Computed values

Calculations on the third transition state in the aqueous cleavage of the Si-N bond of Si(NHSiH3)F2-NHSiH3 (a cluster model of silicon nitride) by HF with HCl (3 further explicit waters, etchant at 1 mol/L, its parts already together, associative path; at this point: Si-O forms) with ωB97M-V/SMD//B3LYP-D4 yield a bond order (Wiberg) of the Si–N linkage to the departing fragment of 0.55, an intrinsic atomic orbital (IAO) charge on the Si center of 1.97 e, an IAO charge q(N) of the leaving atom of -0.96 e and a Si-O WBO (bond being formed) of 0.05.